{"compound": "4H-SiC", "space_group": "P63mc", "system": "Ti on Si's site next to interstitial N, in its lowest form at each charge", "method": "HSE", "remark": "the spin is unsure; a charge isn't stable at this strain; not checked against measurements", "ΔE_form (+2% biaxial strain, (001) plane, q = +1, E_F at VBM) [meV]": -322}
{"compound": "wurtzite gallium nitride", "system": "Ca_Ga-Cd_Ga, most stable geometry for each charge state", "method": "HSE", "remark": "the spin is unsure; a charge isn't stable at this strain; not checked against measurements", "ΔE_form (+2% biaxial strain, (001) plane, q = +1, E_F at VBM) [meV]": -801}